Ca6InO8 (Fm-3m) / r2SCAN (remark: metallic, and in good metals electrons carry most of the heat) / bulk over shear modulus: 1.70 / longitudinal sound speed: 7.13 km/s / transverse sound speed: 4.09 km/s / mean sound speed: 4.55 km/s / Debye temperature: 555 K / minimum lattice thermal conductivity: 1.4 W/(m K)
orthorhombic La-Ir-Zn-Al compound LaIrZn2Al (Imm2) / r2SCAN / states at Fermi level with spin-orbit coupling: 0.52 per eV per atom / cohesive energy with spin-orbit coupling: 3.91 eV/atom
tetragonal Ca-Ir-Pd-Ga compound Ca2IrPd3Ga4 (P-4m2) / r2SCAN (remark: metallic, and in good metals electrons carry most of the heat) / bulk over shear modulus: 3.87 / longitudinal sound speed: 4.24 km/s / transverse sound speed: 1.86 km/s / mean sound speed: 2.10 km/s / Debye temperature: 236 K / minimum lattice thermal conductivity: 0.63 W/(m K)
CaPbO3 (Pnma) / r2SCAN / electron density of states mass: 0.48 m_e / effective density of conduction states at 300 K: 8.3e+18 per cm³ / distance to the next conduction band: 1.74 eV / hole mass: 1.4 m_e / hole density of states mass: 2.2 m_e / effective density of valence states at 300 K: 8.1e+19 per cm³
Am4OBr6 (P63mc) / r2SCAN+rVV10 / volume: 27.6 Å³ per atom
Y3Bi2S (P-3m1) / r2SCAN+rVV10 / formation energy: -1.46 eV per atom
trigonal Sc-Ag-Zn compound Sc3AgZn8 (P3m1) / r2SCAN (remark: metallic, and in good metals electrons carry most of the heat) / bulk over shear modulus: 1.86 / longitudinal sound speed: 4.94 km/s / transverse sound speed: 2.76 km/s / mean sound speed: 3.08 km/s / Debye temperature: 363 K / minimum lattice thermal conductivity: 0.91 W/(m K)
orthorhombic Bi2MnRuO8 (bismuth manganese ruthenium oxide) (Cmmm) / r2SCAN+U / states at the Fermi level per eV per atom of its element (Bi 6s): 0.15 / states at the Fermi level per eV per atom of its element (Bi 6p): 0.013 / states at the Fermi level per eV per atom of its element (Mn 3d): 0.12 / states at the Fermi level per eV per atom of its element (Ru 4d): 0.42 / states at the Fermi level per eV per atom of its element (O 2p): 0.11
tetragonal LaSn2Sb (lanthanum tin antimonide) (P4/mmm) / r2SCAN+rVV10 / colour CIELAB (L*): 85 / colour CIELAB (a*): 0.00 / colour CIELAB (b*): 3 / colour CIELAB (C*): 3
monoclinic V4OF11 (C2) / r2SCAN+U / site moments (O): -0.24 μB
cubic Zr6Zn23As (zirconium zinc arsenide) (Fm-3m) / r2SCAN / permittivity at 633 nm (ε1): 2.8 / permittivity at 633 nm (ε2): 22
CaPb(BO3)2 (R-3) / r2SCAN / distance to the next valence band: 0.06 eV